Computed values

Task: estimate the DFT-r2SCAN result for scandium gold arsenide (ScAuAs2) [P4/nmm].
Answer: As 4p PDOS per atom integrated over occupied states 3.7 and occupied As 4p band centre relative to EF -3.23 eV

Task: estimate the DFT-r2SCAN result for intermetallic Sr6MgPd [Amm2].
Answer: K0 14 GPa

Task: estimate the DFT-r2SCAN result for La3Al4Si4 [Immm].
Answer: maximum ρλ over the transport axes 21.2 ×10⁻¹⁶ Ω m²

Task: estimate the r2SCAN+rVV10 result for cesium potassium niobium telluride (Cs2KNbTe4) [I-42m].
Answer: electron DOS mass mde 0.87 m_0, conduction band effective density of states Nc at 300 K 2e+19 per cm³, E_CB2 − E_CB1 0.07 eV, mh 1.0 m_0, mh* (DOS) 1.7 m_0 and NV (300 K) 5.7e+19 per cm³

Q: What does DFT-r2SCAN give for Ni4Pd5Cu [P4/mmm]?
A: The mean imaginary dielectric constant ε₂ due to interband transitions at wavelengths of 800 to 2500 nm is 39.

Task: estimate the DFT-r2SCAN result for bismuth copper nickel selenide (BiCuNiSe3) [P212121].
Answer: r2SCAN-calculated gap in the absence of spin-orbit effects 0.32 eV

Task: estimate the r2SCAN+rVV10 result for Hg3CdH4 [Immm].
Answer: mean imaginary dielectric constant ε₂ due to interband transitions at wavelengths of 800 to 2500 nm 13

Task: estimate the r2SCAN+U+rVV10 result for indium chromium tin chloride (In2CrSnCl6) [P-1].
Answer: electron DOS mass mde 4.7 m_0, conduction band effective density of states Nc at 300 K 2.5e+20 per cm³, gap to the next-higher conduction band in the same spin channel 0.92 eV, mh 2.2 m_0, mh* (DOS) 2.5 m_0 and NV (300 K) 1e+20 per cm³

Task: estimate the DFT-r2SCAN result for potassium strontium plutonium oxide (K2Sr2PuO6) [C2/m].
Answer: magnetic moment at the Pu site 2.07 μ_B

Q: What does DFT-r2SCAN give for thallium nickel selenide (TlNi2Se2) [I4/mmm]?
A: The site-averaged Ni spin moment (incl. induced contributions) is 0.94 μ_B.

Q: What does DFT-HSE06 give for potassium calcium plutonium oxide (KCa2PuO6) [R3]?
A: The calculated energy band gap is 3.4 eV.

Task: estimate the DFT-r2SCAN result for barium aluminum ruthenium oxide (Ba2AlRuO6) [Fm-3m].
Answer: G 104 GPa, modulus of elasticity in tension 260 GPa, Poisson ratio 0.25, crystal density 6.73 g/cm^3, bulk modulus (K) 175 GPa and Ranganathan–Ostoja-Starzewski anisotropy index 0.50

Task: estimate the r2SCAN+U+rVV10 result for VBrCl3 [P21/m].
Answer: average Bader volume of V 10.0 Å3, average Bader volume of Br 37.7 Å3 and average Bader volume of Cl 33.4 Å3

Task: estimate the DFT-r2SCAN result for Zr3GeO [Cmcm].
Answer: K0 159 GPa

Task: estimate the GW (G0W0@r2SCAN) result for anti-K2NiF4-type Ca4P2O.
Answer: calculated energy band gap 2.6 eV

Q: What does DFT-r2SCAN give for intermetallic Y2PtCu3Ga4 [P-4m2]?
A: The absorptive part of the interband relative permittivity at 3 eV is 8.1 and the absorptive part of the interband relative permittivity at 5 eV is 8.7.